DFT results

Au₂RbPSe₄ [I222, orthorhombic], (010)-oriented surface, 8.0-Å-thick slab | GAM | electron affinity χ 3.30 eV
Pt2Cu3 [P42/m], Au substituting for Pt, 1 in 12 | PBEsol | ΔE_sub 0.13 eV
Co₂CsS₂ [I4/mmm, tetragonal], (101)-oriented surface, 7.1-Å-thick slab | CHGNet 0.3.0 (machine-learned potential) | surface formation energy 0.20 J m-2
GaIn₃As₃Sb [Pmm2, orthorhombic], Vac_Sb×, calculated in a cell of 32 atoms | PBEsol (remark: doubtful: the moment doesn't fit the electron count, so bands are partly filled on this k-mesh) | total spin magnetic moment of the cell 0.677 μB | highest spin magnetic moment among all atomic sites 0.042 μB
4H-germanium carbide, Vac_Ge× (site 1 of 2), calculated in a cell of 32 atoms | r2SCAN | total spin magnetic moment of the cell 0.000 μB | highest spin magnetic moment among all atomic sites 0.436 μB
PbCdCs₂O₄ [P2/m, monoclinic] | MACE-MPA-0 (machine-learned potential) | formation energy -1.22 eV atom⁻¹
SnBiO₂Br [Fmm2, orthorhombic] | HSE06 | calculated bandgap energy 1.96 eV
sodium monouranate [Pbam, orthorhombic], (100)-oriented surface, 11.4-Å-thick slab | r2SCAN | electron affinity χ 4.13 eV
Sc2PBi [R-3m], (11-20) surface, 3.8 Å film | PET-OMAD-S (machine-learned potential) | surface formation energy 1.00 J m-2
Cd3HgZnS5 [R3m] | PET-MAD-S 1.6 (machine-learned potential) | polycrystalline shear modulus in the Voigt-Reuss-Hill approximation 16.11 GPa | Young's modulus (Voigt–Reuss–Hill average) 44.38 GPa | stiffness matrix element C11 84.13 GPa | stiffness matrix element C12 47.00 GPa | stiffness matrix element C13 45.39 GPa | stiffness matrix element C33 100.6 GPa
PtSnTaS₆, Vac_S× (next to 1 Pt and 2 Sn) in a sheet, calculated in a cell of 27 atoms | rev-vdW-DF2 (remark: doubtful) | work function Φ 5.35 eV
ZnTi₂Ge₃ [Amm2, orthorhombic], (110)-oriented surface, 7.7-Å-thick slab | PBEsol | surface formation energy 1.47 J m-2